First-principles data

formula & symmetry & method & remark & highest phonon wavenumber at q = 0 (without LO–TO splitting) [cm-1] \\
\hline
SrHg2In2 & I4/mmm, tetragonal & HSE06 & without LO-TO splitting & 123 \\